First-principles data

ZrRuAl (Cmcm) by DFT (r2SCAN) -> mass density 7.30 g/cm3, E_hull (compound itself excluded from the hull) 75 meV atom⁻¹, E_coh 5.84 eV/atom, electronic density of states at the Fermi level N(E_F) 0.73 per eV per atom
lithium cobaltate (Pna21) by DFT (r2SCAN) -> mass density 3.80 g/cm3, E_hull (compound itself excluded from the hull) 177 meV atom⁻¹, E_coh 4.57 eV/atom [lab value: LiCoO2 (α-NaFeO2 type, R-3m): density = 5.06 g/cm³ (theoretical density of the crystal)]
YHfPt2 (Pmmn) by DFT (r2SCAN) -> mass density 13.42 g/cm3, E_hull (compound itself excluded from the hull) 48 meV atom⁻¹, E_coh 6.70 eV/atom, electronic density of states at the Fermi level N(E_F) 0.62 per eV per atom
TlSn2Cl5 (I4/mcm) by r2SCAN+rVV10 -> mass density 4.73 g/cm3, E_hull (compound itself excluded from the hull) -22 meV atom⁻¹, E_coh 3.22 eV/atom
Mn2Cr4Se7S (R3m) by DFT (r2SCAN) -> mass density 5.05 g/cm3, E_hull (compound itself excluded from the hull) 4 meV atom⁻¹, E_coh 3.85 eV/atom
dinickel trioxide (Ia-3) by r2SCAN+U -> mass density 5.81 g/cm3, electronic density of states at the Fermi level N(E_F) 0.275 per eV per atom [lab value: Ni2O3 (phase not stated): density = 4.83 g/cm³]
Mn4Rh4IrSb (R3m) by r2SCAN+rVV10 -> mass density 10.92 g/cm3, E_hull (compound itself excluded from the hull) 34 meV atom⁻¹, E_coh 5.24 eV/atom, electronic density of states at the Fermi level N(E_F) 0.37 per eV per atom
La3In (Pmmn) by DFT (r2SCAN) -> mass density 6.72 g/cm3, E_hull (compound itself excluded from the hull) 19 meV atom⁻¹, E_coh 3.92 eV/atom, electronic density of states at the Fermi level N(E_F) 1.02 per eV per atom
PaO2Cl (Cmcm), no spin by r2SCAN+rVV10 -> mass density 6.35 g/cm3, E_coh 6.88 eV/atom
Na2MgC4 (P-4m2) by DFT (r2SCAN) -> mass density 1.35 g/cm3, E_hull (compound itself excluded from the hull) 190 meV atom⁻¹, E_coh 4.71 eV/atom
ErSCl (Pmmn) by DFT-PBE -> mass density 4.29 g/cm3, E_hull (compound itself excluded from the hull) -11 meV atom⁻¹
titanium disulphide (Ibam) by r2SCAN+rVV10 -> mass density 2.29 g/cm3, E_hull (compound itself excluded from the hull) 303 meV atom⁻¹, E_coh 4.90 eV/atom [lab value: TiS2 (P-3m1): density = 3.22 g/cm³ (approximate), cohesive energy = 4.94 eV per atom (heats of formation)]
CsHgCl3 (P4/mmm) by r2SCAN+rVV10 -> mass density 4.94 g/cm3, E_hull (compound itself excluded from the hull) 18 meV atom⁻¹, E_coh 2.58 eV/atom
tungsten(IV) telluride (Pa-3) by r2SCAN+rVV10 -> mass density 9.62 g/cm3, E_hull (compound itself excluded from the hull) 375 meV atom⁻¹, E_coh 4.21 eV/atom, electronic density of states at the Fermi level N(E_F) 0.17 per eV per atom [lab value: WTe2 (orthorhombic, Pmn21): density = 9.43 g/cm³ (298 K)]
BaCo2(AsO4)2 (R-3) by DFT (r2SCAN) -> mass density 5.21 g/cm3, E_hull (compound itself excluded from the hull) 1 meV atom⁻¹, E_coh 4.81 eV/atom
Pd2AgCd (I4/mmm) by DFT (r2SCAN) -> mass density 10.92 g/cm3, E_hull (compound itself excluded from the hull) -17 meV atom⁻¹, E_coh 3.34 eV/atom, electronic density of states at the Fermi level N(E_F) 0.22 per eV per atom